1. CuInGa3 (P21/m), (010) surface, 5.8 Å film: r²SCAN+SOC electron work function 4.49 eV